Calculated properties

crystal & system & functional & remark & result \\
\hline
bare β-Ga2O3(010) & C atom (bonded to O and Mo; one of 5 alike) of intact adsorbed Mo(CO)6, coverage 0.73 per nm² & PBEsol ΔSCF on r²SCAN+rVV10 geometries & its lab check passed, but had no case like this; the surface is metastable, as it has a lower form; less sure, as electrons probably drifted into a level that the hole pulls down & C 1s binding energy (referenced to the vacuum level of the adsorbate-free surface, calibrated to one measured line) 293.30 eV \\
clean Pt(111) & C atom (in C3H9Si; bonded to 3 H and Si; one of 3 alike) of the adsorbed product of the step SiHMe3 → SiMe3* + H*, coverage 0.94 per nm² & PBEsol ΔSCF on r²SCAN+rVV10 geometries & its lab check passed, but had no case like this; the program warned about the relaxation's electronic state; the product may have lower forms & BE(C 1s) relative to the Fermi edge with single-line experimental calibration 282.89 eV \\
amorphous Ta$_2$O$_5$ surface with OH at an areal density of 4.7 nm⁻² & C atom (in C7H12HfNO; bonded to 3 H and N; one of 2 alike) of the adsorbed product of the step O-Hf(C5H5)(NMe2)2* + H2O → O-Hf(C5H5)(NMe2)(OH)* + HNMe2 (earlier: HfCp(NMe2)3 binds at O-H and loses NMe2 as HNMe2), coverage 0.79 per nm² & HSE06 ΔSCF on r²SCAN+rVV10 geometries & its lab check passed, but had no case like this; one small patch, and a learned potential made the glass; the surface is metastable, as it has a lower form; the product may have lower forms & C 1s binding energy (referenced to the vacuum level of the adsorbate-free surface, calibrated to one measured line) 290.24 eV \\
SiO$_2$(101) (α-cristobalite, single SiOH: 4.9 nm⁻²) & C atom (in C8H20HfN2; bonded to 2 H, N and C; C-N 1.47 Å, C-C 1.53 Å; one of 3 alike) of the adsorbed product of the step O-Hf(NEt2)3* + H → O-Hf(NEt2)2* + HNEt2 (earlier: Hf(NEt2)4 binds at O-H and loses NEt2 as HNEt2), coverage 0.61 per nm² & HSE06 ΔSCF on r²SCAN+rVV10 geometries & its lab check passed, but had no case like this; the product may have lower forms & C 1s binding energy (referenced to the vacuum level of the adsorbate-free surface, calibrated to one measured line) 290.51 eV \\
amorphous HfO2 with 6.7 F per nm² & C atom (bonded to O and 2 C, and to O of the surface) of intact adsorbed hexafluoroacetylacetone (enol), coverage 0.84 per nm² & HSE06 ΔSCF on r²SCAN+rVV10 geometries & its lab check passed, but had no case like this; one small patch, and a learned potential made the glass; the surface is metastable, as it has a lower form; a bond of the surface opens & C 1s binding energy (referenced to the vacuum level of the adsorbate-free surface, calibrated to one measured line) 294.41 eV \\
bare m-ZrO$_2$($\bar{1}$11) surface & C atom (in C2H6N; bonded to 3 H and N; C-N 1.44 Å; one of 3 alike) of the adsorbed product of the step Hf(NMe2)3* → Hf(NMe2)2* + NMe2* (earlier: Hf(NMe2)4 dissociates at its bond to NMe2), coverage 0.75 per nm² & r²SCAN ΔSCF on r²SCAN+rVV10 geometries & its lab check passed, but had no case like this; the product may have lower forms & C 1s binding energy (referenced to the vacuum level of the adsorbate-free surface, calibrated to one measured line) 290.20 eV \\
bare anatase TiO2(101) & C atom (bonded to 2 H, O and C) of intact adsorbed EtOH, coverage 0.86 per nm² & r²SCAN ΔSCF on r²SCAN+rVV10 geometries & - & C 1s binding energy (referenced to the vacuum level of the adsorbate-free surface, calibrated to one measured line) 292.16 eV \\
Si(100)-(2×1) with every dimer capped by one OH and one H, the OH groups aligned on one side of the row & C atom (in a molecule with no bond to the surface; bonded to 2 O and C) of intact adsorbed EtCOOH, coverage 0.85 per nm² & r²SCAN ΔSCF on r²SCAN+rVV10 geometries & the surface is metastable, as it has a lower form; at best metastable, as a reacted form is lower; less sure, as electrons probably drifted into a level that the hole pulls down & C 1s binding energy (referenced to the vacuum level of the adsorbate-free surface, calibrated to one measured line) 293.53 eV \\
bare RuAl(110) & C atom (bonded to H, 2 C and Co; one of 4 alike) of intact adsorbed CoCp2, coverage 1.00 per nm² & PBEsol ΔSCF on r²SCAN+rVV10 geometries & its lab check passed, but had no case like this; partly dissociated, with a bond stretched by over 18%; may be in another magnetic state; at best metastable, as a reacted form is lower & BE(C 1s) relative to the Fermi edge with single-line experimental calibration 284.05 eV \\
pristine (0001) facet of β-phase Si$_3$N$_4$ & C atom (bonded to 2 H, N and C; C-N 1.52 Å, C-C 1.52 Å; one of 3 alike) of intact adsorbed SiH2(NEt2)2, coverage 0.67 per nm² & PBEsol ΔSCF on r²SCAN+rVV10 geometries & its lab check passed, but had no case like this; the surface is metastable, as it has a lower form; partly dissociated, with a bond stretched by over 18%; at best metastable, as a reacted form is lower & C 1s binding energy (referenced to the vacuum level of the adsorbate-free surface, calibrated to one measured line) 291.48 eV \\
bare cubic TaN(100), distorted & C atom (bonded to 2 H, N and C; one of 4 alike) of intact adsorbed Zr(NEtMe)4, coverage 0.65 per nm² & PBEsol ΔSCF on r²SCAN+rVV10 geometries & its lab check passed, but had no case like this; the thin slab distorts; the surface is metastable, as it has a lower form; the slab is probably too thin, so it may be 0.4 eV off; the hole is probably overscreened in this small cell & BE(C 1s) relative to the Fermi edge with single-line experimental calibration 286.36 eV \\
clean C54 TiSi$_2$(001) surface & C atom (bonded to 3 H and Si; one of 3 alike) of intact adsorbed SiMe3(OMe), coverage 0.64 per nm² & PBEsol ΔSCF on r²SCAN+rVV10 geometries & its lab check passed, but had no case like this; the thin slab distorts; the surface is metastable, as it has a lower form; at best metastable, as a reacted form is lower; a bond of the surface opens; the hole is probably overscreened in this small cell & BE(C 1s) relative to the Fermi edge with single-line experimental calibration 284.89 eV \\
clean Mo(110) & C atom (in C8H20N2Si; bonded to 2 H, N and C; C-N 1.46 Å, C-C 1.52 Å; one of 2 alike) of reacted SiH2(NEt2)2 (split into C8H21N2Si (on Mo) and H (on Mo)), coverage 0.65 per nm² & r²SCAN ΔSCF on r²SCAN+rVV10 geometries & its lab check passed, but had no case like this; other products may be lower & BE(C 1s) relative to the Fermi edge with single-line experimental calibration 285.64 eV \\
clean (10$\bar{1}$0) surface of GaN & C atom (in C5HF6O2; bonded to 3 F and C; C-F 1.31 to 1.47 Å, C-C 1.50 Å) of reacted hexafluoroacetylacetone (enol) (split into C5HF6O2 (on Ga and N) and H (on N)), coverage 1.01 per nm² & HSE06 ΔSCF on r²SCAN+rVV10 geometries & its lab check passed, but had no case like this; other products may be lower; less sure, as electrons probably drifted into a level that the hole pulls down & C 1s binding energy (referenced to the vacuum level of the adsorbate-free surface, calibrated to one measured line) 297.69 eV \\
unfunctionalized (10$\bar{1}$0) face of ZnO in the wurtzite structure & C atom (in C9H21O3Ti; bonded to H, O and 2 C; C-O 1.42 Å, C-C 1.52 Å) of the adsorbed product of the step Ti(OiPr)4 → Ti(OiPr)3* + OiPr*, coverage 0.75 per nm² & r²SCAN ΔSCF on r²SCAN+rVV10 geometries & its lab check passed, but had no case like this; the product may have lower forms & C 1s binding energy (referenced to the vacuum level of the adsorbate-free surface, calibrated to one measured line) 292.41 eV \\
Ru(0001), with a quarter layer of O in hcp hollows (2×2) & C atom (bonded to H and 2 C, and to Ru of the surface; one of 2 alike) of intact adsorbed Pt(MeCp)Me3, coverage 0.99 per nm² & r²SCAN ΔSCF on r²SCAN+rVV10 geometries & its lab check passed, but had no case like this; partly dissociated, with a bond stretched by over 18% & BE(C 1s) relative to the Fermi edge with single-line experimental calibration 283.37 eV \\
(111)-oriented TiN with one NH on every N site of the next growth layer & C atom (in C7H13N2Ti; bonded to 3 H and N; one of 2 alike) of the adsorbed product of the step N-Ti(C5H5)(NMe2)2* + NH3 → N-Ti(C5H5)(NH2)(NMe2)* + HNMe2 (earlier: TiCp(NMe2)3 binds at N-H and loses NMe2 as HNMe2), coverage 1.08 per nm² & PBEsol ΔSCF on r²SCAN+rVV10 geometries & its lab check passed, but had no case like this; an idealized termination; the product may have lower forms; the hole is probably overscreened in this small cell & BE(C 1s) relative to the Fermi edge with single-line experimental calibration 286.34 eV \\
hydroxylated α-Al$_2$O$_3$(0001) termination with 15.3 μ-OH/nm² & C atom (in C9H24N3Zr; bonded to 2 H, N and C; one of 3 alike) of the adsorbed product of the step O-H* + Zr(NEtMe)4 → O-Zr(NEtMe)3* + HNEtMe, coverage 0.73 per nm² & HSE06 ΔSCF on r²SCAN+rVV10 geometries & its lab check passed, but had no case like this; the product may have lower forms & C 1s binding energy (referenced to the vacuum level of the adsorbate-free surface, calibrated to one measured line) 289.36 eV \\
clean Co(0001) & C atom (bonded to H, 2 C and Co; one of 5 alike) of intact adsorbed CoCp(CO)2, coverage 1.19 per nm² & RPBE ΔSCF on r²SCAN+rVV10 geometries & its lab check passed, but had no case like this & BE(C 1s) relative to the Fermi edge with single-line experimental calibration 284.44 eV \\
uncovered (100) face of Si$_{0.5}$Ge$_{0.5}$, reconstructed into asymmetric dimers with primitive (2×2) periodicity & C atom (in CH3; bonded to 3 H, and to Si of the surface) of reacted AlMe2Cl (split into CH3AlCl (on Ge and Si) and CH3 (on Si)), coverage 0.82 per nm² & r²SCAN ΔSCF on r²SCAN+rVV10 geometries & its lab check passed, but had no case like this; one random arrangement of the alloy; other products may be lower & C 1s binding energy (referenced to the vacuum level of the adsorbate-free surface, calibrated to one measured line) 288.84 eV \\
clean (111) surface of Cu$_2$O & C atom (in C13H17HfO; bonded to H, 2 C and Hf; one of 8 alike) of reacted Hf(MeCp)2Me(OMe) (split into C13H17HfO (on O) and CH3 (on Cu)), coverage 0.81 per nm² & r²SCAN ΔSCF on r²SCAN+rVV10 geometries & its lab check passed, but had no case like this; another termination may be more stable; the surface is metastable, as it has a lower form; includes a rearrangement of the slab; other products may be lower & C 1s binding energy (referenced to the vacuum level of the adsorbate-free surface, calibrated to one measured line) 289.81 eV \\
clean In$_2$O$_3$(111) (bixbyite, space group Ia-3) & C atom (bonded to 3 H and C; C-C 1.52 Å) of intact adsorbed iPrOH, coverage 0.56 per nm² & HSE06 ΔSCF on r²SCAN+rVV10 geometries & - & C 1s binding energy (referenced to the vacuum level of the adsorbate-free surface, calibrated to one measured line) 290.18 eV \\
bare Al(111) & C atom (in CH3; bonded to 3 H, and to Al of the surface) of the adsorbed product of the step AlMe3 → AlMe2* + Me*, coverage 0.91 per nm² & RPBE ΔSCF on r²SCAN+rVV10 geometries & its lab check passed, but had no case like this; the product may have lower forms & BE(C 1s) relative to the Fermi edge with single-line experimental calibration 283.15 eV \\
bare AlN(10-10) & C atom (bonded to O and Mo; C-O 1.21 Å, C-Mo 1.95 Å; one of 2 alike) of intact adsorbed Mo(CO)6, coverage 1.08 per nm² & r²SCAN ΔSCF on r²SCAN+rVV10 geometries & its lab check passed, but had no case like this; a bond of the surface opens & C 1s binding energy (referenced to the vacuum level of the adsorbate-free surface, calibrated to one measured line) 290.68 eV \\
clean Ge(100)-p(2×2) with buckled dimers & C atom (in C5H5Mg; bonded to H, 2 C and Mg; one of 5 alike) of the adsorbed product of the step MgCp2 → Mg(C5H5)* + C5H5*, coverage 0.78 per nm² & PBEsol ΔSCF on r²SCAN+rVV10 geometries & its lab check passed, but had no case like this; the product may have lower forms & C 1s binding energy (referenced to the vacuum level of the adsorbate-free surface, calibrated to one measured line) 289.02 eV \\
clean (110) surface of GaAs & C atom (bonded to 3 H and C; 2.7 Å above the adsorbate-free surface's top heavy atom) of intact adsorbed AlEt3, coverage 0.74 per nm² & HSE06 ΔSCF on r²SCAN+rVV10 geometries & its lab check passed, but had no case like this; partly dissociated, with a bond stretched by over 18% & C 1s binding energy (referenced to the vacuum level of the adsorbate-free surface, calibrated to one measured line) 289.94 eV \\
bare Rh(111) & C atom (in CO; bonded to O, and to Rh of the surface) of reacted Cr(CO)6 (split into C4CrO4 (on Rh) and 2 × CO (on Rh)), coverage 1.01 per nm² & r²SCAN ΔSCF on r²SCAN+rVV10 geometries & its lab check passed, but had no case like this; other products may be lower & BE(C 1s) relative to the Fermi edge with single-line experimental calibration 285.97 eV \\
clean Ti(0001) & C atom (in C5H7O; bonded to 3 H and C; one of 2 alike) of reacted acetylacetone (enol) (split into C5H7O (on Ti), O (on Ti) and H (on Ti)), coverage 0.84 per nm² & PBEsol ΔSCF on r²SCAN+rVV10 geometries & its lab check passed, but had no case like this; other products may be lower & BE(C 1s) relative to the Fermi edge with single-line experimental calibration 284.81 eV \\
bare InP(110) & C atom (bonded to 3 H and Si; one of 6 alike) of intact adsorbed SiMe3(NHSiMe3), coverage 0.68 per nm² & r²SCAN ΔSCF on r²SCAN+rVV10 geometries & its lab check passed, but had no case like this & C 1s binding energy (referenced to the vacuum level of the adsorbate-free surface, calibrated to one measured line) 289.64 eV \\